First-principles data

When trigonal ordered YbIn1.5Ga0.5 (space group P3m1, No. 156) is calculated with r2SCAN, the minimum In–Ga interatomic distance is 2.84 Å, the shortest In–In bond length is 2.86 Å, the minimum Yb–Ga interatomic distance is 3.09 Å and the minimum Yb–In interatomic distance is 3.16 Å.
We ran r2SCAN+rVV10 on monoclinic Tl3TmSb2Se6 (space group C2/m, No. 12) and found that its minimum Tm–Se interatomic distance is 2.83 Å, its minimum Sb–Se interatomic distance is 2.87 Å and its minimum Tl–Se interatomic distance is 3.24 Å.